crystal  symmetry  case  functional  remark  result
K2Sb2SeTe3  P1  Te(Se) (q = 0), 32-atom cell, from the pure elements  LDA  -  defect formation energy 0.34 eV
MnNb2S6  C2/m  2D form, 2 layers  r2SCAN+rVV10  not the ground state  work function 5.95 eV
NiRe2O8 (nickel perrhenate)  P-3m1  Tc(Re), 1 in 6  r²SCAN  -  net spin moment of the cell 6 μB; largest spin moment on one atom 1.702 μB
Nb8Ir  Fmmm  Nb(Ir) (q = 0), 36-atom cell  PBEsol  -  density of states within about 0.4 eV of the Fermi level 0.972 states/eV per atom
ZrTiGe2Te2  P4mm  -  LC-ωPBE  doubtful  calculated widest gap near the Fermi level 3.312 eV; calculated gap between filled and empty levels 3.312 eV
ZnV2O6 (zinc metavanadate)  Amm2  Va(O) (q = 0) (1-fold site), 36-atom cell, from the pure elements  PBEsol  -  defect formation energy 3.62 eV
Pd7In  Fm-3m  Ag(In), 1 in 4  r2SCAN-L  -  density of states within about 0.4 eV of the Fermi level 1.229 states/eV per atom
In3Ga5As8  Fmm2  Ga(In) (q = 0) (site 2 of 2), 32-atom cell, from the pure elements  r2SCAN+D3(BJ)-ATM+SOC  doubtful: it includes the strain energy of another functional's geometry  defect formation energy -0.08 eV
VRhSb  F-43m  Va(V) (q = 0), 24-atom cell  r²SCAN  doubtful  density of states within about 0.4 eV of the Fermi level 0.538 states/eV per atom; spin polarisation near the Fermi level 61.56 %; net spin moment of the cell 3 μB; largest spin moment on one atom 1.139 μB
Y2PTe  P6_3/mmc  (11-20) surface, 4.1 Å film  HSE06  -  density of states within about 0.2 eV of the Fermi level 0.386 states/eV per atom
Y2Sb  I4/mmm  (100) surface, 4.4 Å film  HSE06  -  work function 3.32 eV
BaPt2As2  I4/mmm  v(Pt) (q = 0), 25-atom cell, from the pure elements  r2SCAN+SOC  doubtful: it includes the strain energy of another functional's geometry  defect formation energy 1.10 eV
Fe6Co5Ni  P-3m1  (10-10) surface, 10.3 Å film  PBEsol  -  mean distance to the nearest neighbour 2.345 Å; distance between the film's outermost nuclei 8.993 Å; shortest distance between two atoms 2.233 Å
Cd2Zn4S3Se3  P3m1  -  rev-vdW-DF2  -  calculated widest gap near the Fermi level 0.587 eV; calculated gap between filled and empty levels 0.587 eV
CoCrO4  Cmcm  (110) surface, 4.5 Å film  r2SCAN+rVV10  -  net moment 0.50 μB/atom
CuZnP2O7  C2  v(P) (q = 0), 33-atom cell  GAM  -  calculated widest gap near the Fermi level 3.070 eV; calculated gap between filled and empty levels 0.164 eV